Computed values

| crystal | space group | case | theory | result |
|---|---|---|---|---|
| Eu2Pd6Si | R-3m, no. 166 | - | r2SCAN | shear modulus 34 GPa; Young's modulus 92 GPa |
| K3Er2(PO4)3 | C2/c, no. 15 | - | r2SCAN | energy of formation -3.0 eV per atom |
| CsY21Ni14Si14Cl14 | P-3 | - | r²SCAN+rVV10 | density 3.97 g/cm³; energy above competing phases -5 meV/atom; cohesive energy 5.28 eV/atom; states at Fermi level 0.25 per eV per atom |
| Mg10ZnO10(OH)F | R3m, no. 160 | - | HSE06 | calculated least direct gap 4.43 eV |
| Ge2MoN4 | P-6m2, no. 187 | temperature: 300, doping: 20 | r²SCAN's bands with HSE06's correction to the gap (with spin-orbit coupling) | calculated band gap with spin-orbit coupling, negative for an overlap 1.20 eV |
| SrCaFe2O5 | P2_12_12_1, no. 19 | - | HSE06 | calculated band gap 3.3 eV |
| BeV2O6 | C2, no. 5 | - | r²SCAN+U | volume 14 Å³ per atom |
| NaMn11Ge11O32(CO4) | P1 | - | HSE06 | volume 12 Å³ per atom |
| NaSrWReO8 | I-4, no. 82 | ion: Mn2+ | r²SCAN+U, scaled to measurement | energy of Mn²⁺'s emission from r2SCAN+U 2.53 eV |
| ordered BeTe0.5Se0.5 | I-42d, no. 122 | Sb replacing Te (SbTe) | r²SCAN+rVV10, against HSE06's band edges | defect's acceptor level, above the valence-band top 0.96 eV; defect's deepest level, from the nearer band edge 0.96 eV |
| Zr5PtSb3 | P63/mcm | - | r2SCAN | bulk modulus 128 GPa |
| zinc-blende BePo | F-43m | - | HSE06 | calculated least direct gap 2.53 eV; calculated band gap with spin-orbit coupling 1.37 eV |